DFT (r2SCAN) gives Mg diffusion along the Σ7 (321)[-111] symmetric tilt grain boundary in fcc Al (remark: this method missed its lab check) a migration barrier of the pair of substitutional Mg and a vacancy on Al sites (along [-111]) of 1.01 eV and a migration barrier of the pair of substitutional Mg and a vacancy on Al sites (along [1-45]) of 1.01 eV.